Calculated properties

Calculations on In5Ga3 (space group Fmmm) with HISS yield a density of states within about 0.4 eV of the Fermi level of 0.384 states/eV per atom.